Calculated properties

r²SCAN gives the point defect Se(Ti) in tetragonal TiSrO3 (I4/mcm, no. 140) (1 in 8) a lattice constant a of 5.529 Å, a lattice constant c of 7.867 Å, a mean distance from the doped site to its 6 nearest neighbours of 2.006 Å and a change in volume per atom of 0.925 %. GGA-PBEsol predicts that Si substituting for Sb (8-fold site) in Nb2AlSb3 (P-4m2) (1 in 24) has a substitution energy of -0.74 eV. LDA predicts that the (100) surface of tetragonal Ga2ZnV (I-4m2, no. 119) (3.6 Å film) (remark: doubtful: the cells may be in different spin or electronic states, so their differences needn't come from the stated change) has a density of states within about 0.2 eV of the Fermi level of 1.237 states/eV per atom. PBEsol+DMFT predicts that the point defect Ca(Mg) in rhombohedral MnIn3Mg2S8 (R-3m, no. 166) (1 in 4) has a largest lasting moment of a d shell in the paramagnet of 4.542 μB and a largest instantaneous moment of a d shell of 4.582 μB. r2SCAN+D3(BJ)-ATM gives the (010) surface of orthorhombic In3NP2 (Imm2, no. 44) (11.9 Å film) an ionization energy of 5.43 eV. HSE gives the (11-20) surface of hexagonal Co7Fe (P-6m2, no. 187) (6.1 Å film) a calculated band gap of 0.00 eV. MS0 gives the neutral point defect V(Zn) in cubic Zn2Ti3N (P4132, no. 213) (24-atom cell) a density of states within about 0.4 eV of the Fermi level of 0.896 states/eV per atom. r2SCAN+D3(BJ) predicts that a sheet of Zr2S3Se (C2/m) (2 layers) has an electron affinity of 5.32 eV.